Simulation summary

## TiTa2O6 in P42/mnm
r2SCAN+U+rVV10 results
net magnetic moment μ: 0.00 μB per atom

## Mn2Co4SiAs in I41/amd, #141
DFT (r2SCAN) results
net magnetic moment μ: 1.38 μB per atom

## Hf2NbFe in Amm2, #38
DFT (r2SCAN) results
net magnetic moment μ: 0.00 μB per atom

## Tl4BaCu3O6 in C2/m, #12
r2SCAN+U+rVV10 results
remark: the magnetic order is undecided
net magnetic moment μ: 0.00 μB per atom